Computed values

compound  method  remark  result
the reaction SiH3CH2CHCH2* → SiH2CH2CHCH2* + H* on Ni/Si-terminated NiSi(111)  harmonic transition-state theory on rev-vdW-DF2  this method missed its lab check on barriers  log10 of the rate constant of the forward reaction in s⁻¹ at 200 °C 9.8; log10 of the rate constant of the forward reaction in s⁻¹ at 300 °C 10.1; log10 of the rate constant of the forward reaction in s⁻¹ at 400 °C 10.3; log10 of the reverse rate constant in s⁻¹ at 300 °C, per site at unit coverages 2.4; log10 γ at 300 °C, γ = reaction probability per gas-surface collision 0.0
Co(CO)(NO)(a) → Co(NO)(a) + CO(a), CoSi2(110), Co/Si termination  harmonic transition-state theory on optB88-vdW//rev-vdW-DF2  the same calculation in rev-vdW-DF2 missed its lab check on barriers; the surface itself rearranges; the saddle is mainly another motion than the bond's breaking  log10 of the rate constant of the forward reaction in s⁻¹ at 200 °C 10.7; log10 of the rate constant of the forward reaction in s⁻¹ at 300 °C 11.0; log10 of the rate constant of the forward reaction in s⁻¹ at 400 °C 11.2; log10 of the reverse rate constant in s⁻¹ at 300 °C, per site at unit coverages 5.5
the reaction AlCl2I* → AlClI* + Cl* on Al/Rh-terminated RhAl(110)  harmonic transition-state theory on RPBE//rev-vdW-DF2  a pose with a barely broken bond is lower; the saddle has no imaginary mode on a rigid slab  log10 of the rate constant of the forward reaction in s⁻¹ at 200 °C 11.8; log10 of the rate constant of the forward reaction in s⁻¹ at 300 °C 11.9; log10 of the rate constant of the forward reaction in s⁻¹ at 400 °C 11.9; log10 of the reverse rate constant in s⁻¹ at 300 °C, per site at unit coverages 12.1
F-transfer step from adsorbed POF3 to the Mo(110) surface, POF3* → PF2O* + F*  harmonic transition-state theory on RPBE//rev-vdW-DF2  -  log10 of the rate constant of the forward reaction in s⁻¹ at 200 °C 12.7; log10 of the rate constant of the forward reaction in s⁻¹ at 300 °C 12.7; log10 of the rate constant of the forward reaction in s⁻¹ at 400 °C 12.7; log10 of the reverse rate constant in s⁻¹ at 300 °C, per site at unit coverages -0.7; log10 γ at 300 °C, γ = reaction probability per gas-surface collision 0.0